r2SCAN meta-GGA predicts that BaS$_{3}$ (Aea2) (-1.2% uniaxial strain along [010]) has a longest Ba bond length in the first coordination shell of 3.599 Å and a ⟨ε$_{⊥}$⟩ of 0.618 %.
r2SCAN meta-GGA predicts that Ba$_{2}$MgIn$_{3}$ (Cm) (at 1.5 GPa) has a longest Ba bond length in the first coordination shell of 4.383 Å and a volume strain ε$_{V}$ of -4.296 %.
DFT (PBEsol) predicts that BaSrCaFeO$_{5}$ (Imm2) (at 2 GPa) has a longest Ba bond length in the first coordination shell of 2.872 Å and a volume strain ε$_{V}$ of -1.615 %.